Computed values

amorphous hydrogenated silicon carbonitride (a-SiCN:H) containing 21 at.% hydrogen (Si₄₆N₃₂C₂₆H₂₈ model), reaction Si-N + H2 → Si-H + H-N of one molecule with one Si-N bond, at one 1.74 Å bond picked as typical, with the attacked Si bonded to 2 N and 2 C, and the leaving N to 3 Si at angles of 90° and 129° to the bond, at the transition state | r²SCAN+rVV10 (remark: the glass is a bond-switching model; other bonds change too; the highest of 2 saddles; the attacked bond doesn't fully break) | imaginary wavenumber with the rest of the glass held still 294 cm-1 | distance from the attacked Si to the leaving N 1.80 Å | distance from the attacked Si to the molecule's attacking H 2.26 Å | distance from the molecule's attacking H to the transferred H 0.86 Å | distance from the leaving N to the transferred H 1.40 Å